Calculated properties

At the PBE+D3(BJ) level, boron phosphate (I222, No. 23) shows a calculated smallest direct gap of 6.257 eV.